compound; case; theory; remark; result
Si in place of one Ir atom in the top plane of the stepped Ir(211) surface; -; rev-vdW-DF2; -; "z(Si) − z(top atoms of clean surface) -0.11 angstrom; Δr(Si) relative to the lattice site 0.11 angstrom; nearest-neighbor Si–Ir distance 2.53 angstrom; Bader charge on Si 0.65 e; maximum atomic displacement d_max in the host 0.03 angstrom"
HF adsorbed on O-precovered Mo(110) with 6.2 O atoms per nm²; supercell area of 1.12 nm²; rev-vdW-DF2; -; "shortest F–Mo bond length between adsorbate and surface 2.32 angstrom; internal F-H bond length of the adsorbate 1.02 angstrom"
non-crystalline InGaZnO4 formed by cooling at 270 kelvin per picosecond; "O atom (bonded to 2 Ga and 1 Zn; to 2 Ga and 2 Zn without the defect; 2.29 Å from the defect) at an O vacancy (charge +2; the missing O was bonded to 1 In, 2 Ga and 1 Zn; nearest metals Ga at 2.1 Å, In at 2.2 Å, Ga at 2.3 Å, Zn at 2.4 Å and Ga at 3.6 Å)"; HSE06 on r²SCAN geometries; "such values missed their lab check; a learned potential made the glass"; ¹⁷O quadrupole coupling constant (C_Q) 6.38 MHz
gas-phase dissociative ionization e⁻ + Mo(tBu)Cl5 → Mo(tBu)Cl4⁺ (as loosely held pieces) + Cl + 2 e⁻; -; PBE0-D3(BJ)//ωB97X-D3(BJ); "not checked against measurements; the neutral has a lower form"; thermochemical threshold at 0 K 8.31 eV
reaction Ni(dmap)2(g) + 2 SiH4(g) → NiSi2(s) + 2 CH3CHCHN(CH3)CH3(g) + 3 H2(g) + 2 H2O(g); dmap: 1-dimethylamino-2-propoxide; ωB97M(2) with measured sublimation enthalpies and rev-vdW-DF2's formation energy of the solid; the same calculation in ωB97M-V missed its lab check; enthalpy change of the reaction at 298 K -0.39 eV
a free-standing (100) film of 10 cation layers cut from brookite (Pbca) TiO2; indexed on a 9.2 × 5.4 × 5.1 Å cell, bare; PBEsol on r²SCAN+rVV10 geometries; not checked against measurements; "γ_surf (mean of both faces) 1.01 J m⁻²; magnitude of the vacuum-level offset between the two faces 0.02 eV"
HF2⁻-mediated Ta–O bond scission in the Ta2O5 model cluster TaO(OH)2-OTaO(OH)2 in water; 3 extra explicit H2O, [etchant] = 1 M, incoming ligand coordinates to the metal first; r²SCAN-D4/SMD//B3LYP-D4; "this method missed its lab check; includes the metal's uptake of water; the metal may hold too few waters; forms with a further bridge, which can be much lower, were left out"; "free energy of intermediate 3 with respect to the isolated reactants at 25 °C (bond not yet cleaved, metal bearing a new group other than water) -129.4 kJ/mol; free energy of the product complex with respect to the isolated reactants at 25 °C -104.8 kJ/mol"
self-trapped holes (a peroxide at charge +2) in amorphous In-Ga-Zn oxide (In:Ga:Zn = 4:2:3); on atoms within a few Å of an O site at the top of the valence band, originally bonded to Zn at 1.93 Å, Zn at 2.02 Å, In at 2.06 Å; HISS; "a learned potential made the glass; not checked against measurements, and a related check on crystals missed; a single hole may be bound too weakly; one site in one model"; effective Hubbard correlation energy U of the defect -0.41 eV